First-principles data

Compound	Symmetry	System	Method	Remark	Result
trigonal AlIn₂NAs₂	P3m1	-	r²SCAN	-	density of states within about 0.2 eV of the Fermi level 0.100 states/eV per atom
WMoGeSi3	P4mm	neutral Mo-on-W antisite, 24-atom cell, from the pure elements	r²SCAN	-	defect formation energy -0.50 eV
Ag4Cu	C2/m	neutral Ag vacancy, 30-atom cell, Cu-rich	r²SCAN	-	defect formation energy 0.95 eV
SnPtSc	-	(10-10)-oriented slab, roughly 8 Å in thickness, outermost Pt sites occupied by Pd	vdW-DF-cx	-	calculated band gap 0.00 eV
Hf5Si3	P63/mcm	In substituting for Si, 1 in 12	r²SCAN	-	substitution energy 1.85 eV
PdCr2Te4	I41/amd	Ti substituting for Cr, 1 in 8	BLYP	-	density of states within about 0.4 eV of the Fermi level 0.503 states/eV per atom; spin polarisation near the Fermi level 16.07 %; net spin moment of the cell 18.56 μB; largest spin moment on one atom 3.090 μB
tetragonal InAgSe₂	-	iridium substituting for silver, 1 of 8 replaced	r2SCAN+D3(BJ)	doubtful: the moment doesn't fit the electron count, so bands are partly filled on this k-mesh	net spin moment of the cell 1.111 μB; largest spin moment on one atom 0.599 μB
Sr2Ir3AgGe4	C222	neutral Ir vacancy (4-fold site), 30-atom cell, from the pure elements	PET-MAD-S 1.6 (machine-learned potential)	-	defect formation energy 0.46 eV